Simulation summary

## hexagonal SrHOCl (P63mc, No. 186), (11-20) slab, 4.1 Å film
HISS results
CBM depth below vacuum: 1.51 eV

## hexagonal Co2PdNi (P-6m2, No. 187), (11-20) slab, 5.1 Å film
HSE results
remark: doubtful: it includes the strain energy of another functional's geometry
E_surf: 1.11 J/m2